Simulation summary

Compound, Symmetry, Case, Functional, Surface energy [J/m²]
TcSrO₃, C2/m, "(001) slab, 8.2 Å film", r2SCAN, 1.10